Simulation summary

Within r²SCAN, TlBaIO₆ (space group P3̄1c) is found to have an energy offset between the first and second valence bands of 0.00 eV.

Within r²SCAN, K2U2O7 (space group Imma) is found to have an occupation n_3p per K atom of 6.0, a centre of gravity of the occupied K 3p states with respect to the top of the valence band of -11.63 eV, an occupation n_6d per U atom of 1.7, a centre of gravity of the occupied U 6d states with respect to the top of the valence band of -3.18 eV, an occupation n_5f per U atom of 2.5 and a centre of gravity of the occupied U 5f states with respect to the top of the valence band of -1.86 eV.